Task: estimate the ωB97M-V//ωB97X-D3(BJ) result for the gas-phase dissociative ionization e⁻ + SnMe3(NMe2) → SnMe3 + NMe2⁺ (rearranged) + 2 e⁻ (remark: not checked against measurements).
Answer: thermodynamic threshold energy at 0 K 8.47 eV

Q: What does transition-state theory on RPBE//r2SCAN+rVV10 give for the etch step (*O)3Si(OH) + HF(g) + HF(g) → (*O)2SiF(OH) + *OH + HF(g) (HF breaking the Si-O back bond, with a second HF as the proton's relay) on noncrystalline SiO2 with a mixed termination of Me3SiO (2.1 per nm²) and OH (2.1 per nm²) (at the Si that starts bonded to O at 1.60, O at 1.61, O at 1.62 and O at 1.65 Å, whose 1.60 Å bond breaks, 1.45 nm² cell) (remark: r2SCAN+rVV10 missed its lab check on barriers; a higher saddle may lie on the way; one patch of a glass that a learned potential made; one site of one small amorphous model)?
A: The log10 of the rate constant in s⁻¹ for passage from the adsorbed state through the TS at 25 °C is -13.5 and the log10 of the rate constant in s⁻¹ for passage from the adsorbed state through the TS at 250 °C is -3.1.

Q: What does PW6B95-D3(BJ)//ωB97X-D3(BJ) give for gaseous Co(CH3NC(CH2)NCH3)(Me-amd) (Me-amd: N,N'-dimethylacetamidinate) (remark: a ground state's spin is unsure)?
A: The energy of the triplet relative to the quintet is -14.2 kJ/mol.

Task: estimate the r2SCAN+rVV10 result for the band of the bend of CH bonded to two C and Si (mixed with the bend of CH bonded to two C; C-C stretch of CH bonded to two C; the highest in wavenumber of 3 such; one mode per cell) at the reacting site after the step Si-H* + CoCp2 → Si-C5H5* + CoH(C5H5) on Si(100)-(2×1), with one H on each dimer atom (1.2 nm² cell) (remark: not checked against measurements; the product may have lower forms).
Answer: infrared intensity I⊥ (per cell, field perpendicular to the surface plane) 0.2 km/mol

Q: What does r²SCAN give for cleavage along the (100) plane of CSi (F-43m, No. 216) (cut between atomic planes 1.09 Å apart, with Si outermost on one side and C on the other) (remark: may depend on the slab's thickness)?
A: The energy per unit area to pull the two halves far apart without relaxation is 10.685 J m-2.

Task: estimate the r2SCAN+rVV10 result for the NiAl/Zn0.67Mg0.33O/NiAl stack in short circuit ((0001)-oriented wurtzite film, Ni-terminated (001) electrodes) (8 cation planes thick, ordered alloy with zigzag chains of the rarer cation, CsCl-type NiAl strained to fit the film, abrupt single-domain model, at the interface that the polarization points toward) (remark: not checked against measurements).
Answer: density of atomic contacts across the interface between film-side Zn and electrode-side Ni 22.0 per nm², shortest Zn(film)–Ni(electrode) distance 2.47 angstrom, average Zn(film)–Ni(electrode) contact distance 2.63 angstrom, density of atomic contacts across the interface between film-side Mg and electrode-side Ni 9.8 per nm², shortest Mg(film)–Ni(electrode) distance 2.71 angstrom and average Mg(film)–Ni(electrode) contact distance 2.83 angstrom

Task: estimate the HSE06 on r2SCAN geometries result for an O atom (bonded to 1 In and 2 Zn; to 2 In and 2 Zn without the defect; 2.11 Å from the defect) at an O vacancy holding two H (charge 0; as two H on metals; the missing O was bonded to 1 In and 2 Zn; nearest metals Zn at 2.0 Å, In at 2.1 Å, Zn at 2.3 Å, In at 3.4 Å and In at 3.4 Å) in amorphous InZnO_x (In/Zn = 2/1) (remark: such values missed their lab check; a learned potential made the glass).
Answer: C_Q(¹⁷O) 4.72 MHz

Q: What does transition-state theory on rev-vdW-DF2//r2SCAN+rVV10 give for the reaction O-H* + Cu(hfac)(vtms) → O-Cu(vtms)* + Hhfac (first ligand exchange; vtms = vinyltrimethylsilane) on hydroxylated monoclinic HfO2(-111) with 2.3 terminal and 2.3 bridging OH/nm² (1.31 nm² cell) (remark: r2SCAN+rVV10 missed its lab check on barriers; a higher saddle may lie on the way; a lower path may exist; other bonds change too; the products lie above the transition state)?
A: The common logarithm of the rate constant in s⁻¹ for the adsorbed reactant to cross the barrier at 100 °C is -10.0, the common logarithm of the rate constant in s⁻¹ for the adsorbed reactant to cross the barrier at 200 °C is -5.0, the common logarithm of the rate constant in s⁻¹ for the adsorbed reactant to cross the barrier at 300 °C is -1.8 and the common logarithm of the rate constant in s⁻¹ for the adsorbed reactant to cross the barrier at 400 °C is 0.5.

Q: What does r²SCAN give for Y on Al's site next to a vacancy of Al in α-Al2O3 (R-3c) (in its lowest form at each charge) (remark: not checked against measurements)?
A: The relaxation volume of the defect with charge -3, electron chemical potential at the VBM is 19.9 Å3, the V_rel (q = -3, EF = CBM) is -4.0 Å3, the sensitivity of the defect formation energy to biaxial tensile strain in the (001) plane, charge state -3, electron chemical potential at the VBM is -656 meV/%, the lowest slope of formation energy vs. tensile strain among defect orientations, uniaxial stress along [100], charge -3, Fermi level at the valence band maximum is -271 meV/% and the max. dE_f/dε over orientations (uniaxial stress ∥ [100], tensile ε > 0, q = -3, EF = E_VBM) is -169 meV/%.

Task: estimate the harmonic transition-state theory on RPBE//rev-vdW-DF2 result for the reaction Al(N(CH3)2)(acac)* → Al(N(CH3)2)* + acac* on Al/Ru-terminated RuAl(110) (acac: acetylacetonate) (remark: DFT didn't follow the whole path).
Answer: log10 of the forward rate constant in s⁻¹ at 200 °C -2.5, log10 of the forward rate constant in s⁻¹ at 300 °C 0.1, log10 of the forward rate constant in s⁻¹ at 400 °C 2.0 and log10 of the backward rate constant in site⁻¹ s⁻¹ at 300 °C and unit coverages 8.3

Task: estimate the r²SCAN result for C_O-H complex near the a-HfO2/a-InGaZn4O7 interface (3.7 Å into the amorphous InGaZn4O7 from interface 1) (remark: one site in one model; includes a wider rearrangement of the stack; an unsure charge correction; not checked against measurements).
Answer: binding energy with respect to atomic H (positive = exothermic binding), q = +4 → +4 1.00 eV

Q: What does HISS give for an O vacancy with added 2 H near the interface of orthorhombic HfO2(100) on amorphous SiO2 (0.3 Å into the orthorhombic HfO2 from interface 1) (remark: one site in one model; a metastable level in HSE06; the same calculation in HSE06 missed its lab check)?
A: The Fermi energy, from the orthorhombic HfO2 VBM, at which charge states +2 and +1 are equally stable is 5.54 eV and the Fermi energy, from the orthorhombic HfO2 VBM, at which charge states +1 and 0 are equally stable is 3.37 eV.

Q: What does ωB97X-D3(BJ) give for the gas-phase oxidative addition MoCp2 + GeH4 → MoH(GeH3)Cp2?
A: The ΔrS(298 K, 1 bar) is -169.6 J/(mol K) and the zero-point energy difference (products minus reactants) is 16.3 kJ mol⁻¹.

Task: estimate the HSE06 result for vanadium (V, which isn't a vacancy) on Ge's site in rutile GeO2 (P42/mnm) (charge -1, spin 1, about D2h symmetry, nucleus: Ge with 6 O at 1.85 to 1.93 Å, 3.42 Å from the atom with the most spin, mean of 4 alike) (remark: the isotropic part lacks core polarization).
Answer: isotropic hyperfine coupling A_iso of the ⁷³Ge nucleus -3.14 MHz and anisotropic ⁷³Ge hyperfine coupling constant b (A∥ = a + 2b) -0.12 MHz

Task: estimate the ωB97X-D3(BJ) result for the reactant complex of the gas-phase abstraction Ir(acac)3 + CH3 → Ir(CH3C(O)CHC(CH2)O)(acac)2 + CH4 (doublet; acac: acetylacetonate).
Answer: length of the C–H bond that is cleaved in the reaction 1.10 angstrom, carbon-hydrogen bond order from Mayer analysis for the bond that the reaction breaks 0.95, C–H distance (bond formed in the reaction) 2.97 angstrom and Mayer bond order of the C–H bond formed in the reaction 0.00

Q: What does RPBE//r2SCAN+rVV10 give for I-covered InP(110) at a coverage of 1.4 I atoms/nm², starting from the clean surface (1.47 nm² cell) (remark: r2SCAN+rVV10 missed its lab check on level shifts)?
A: The modification-induced vacuum level shift, measured against the potential deep inside the slab is 0.32 eV.